Calculated properties

Within r2SCAN+rVV10, wurtzite AlN with Sc on 16.7% of the cation sites ((0001) film at -2% biaxial strain, one quasi-random Al40Sc8N48 cell) (remark: this method missed its lab check) is found to have an electromechanical coupling kt² of 6.5 %. Within LDA, wurtzite AlN with 4.17% Ga and 4.17% Y on the cation sublattice (cell and ions relaxed to zero stress, single Al44Ga2Y2N48 SQS cell) (remark: the same calculation in r2SCAN+rVV10 missed its lab check) is found to have an electromechanical coupling kt² of 8.5 %. Within LDA, wurtzite AlN alloyed with B at 8.33% of the cation sites ((0001)-oriented film at -1% biaxial strain, single Al44B4N48 special quasirandom structure) (remark: the same calculation in r2SCAN+rVV10 missed its lab check) is found to have an electromechanical coupling kt² of 4.9 %. Within r2SCAN+rVV10, wurtzite AlN alloyed with La at 8.33% of the cation sites ((0001)-oriented film at 0% biaxial strain, single Al44La4N48 special quasirandom structure) (remark: this method missed its lab check) is found to have an electromechanical coupling kt² of 6.3 %. Within HSE, wurtzite AlN with 8.33% Li and 8.33% Ta on the cation sublattice (cell and ions relaxed to zero stress, single Al40Li4Ta4N48 SQS cell) (remark: the same calculation in r2SCAN+rVV10 missed its lab check) is found to have an electromechanical coupling kt² of 14.6 %. Within r²SCAN, wurtzite AlN alloyed with La at 33.3% of the cation sites ((0001)-oriented film at -2% biaxial strain, single Al32La16N48 special quasirandom structure) (remark: the same calculation in r2SCAN+rVV10 missed its lab check) is found to have an electromechanical coupling kt² of 1.2 %. wurtzite AlN with 16.7% Ca and 16.7% Ti on the cation sublattice ((0001)-oriented film at -3% biaxial strain, single Al32Ca8Ti8N48 special quasirandom structure) was studied in GGA-PBEsol (remark: the same calculation in r2SCAN+rVV10 missed its lab check), where its electromechanical coupling kt² equals 3.1 %. wurtzite Al0.75Sc0.25N with Si on 8.33% of the cation sites and C on 8.33% of the anion sites (stress-free, one quasi-random Al32Sc12Si4C4N44 cell) was studied in HSE (remark: the same calculation in r2SCAN+rVV10 missed its lab check), where its electromechanical coupling kt² equals 18.0 %.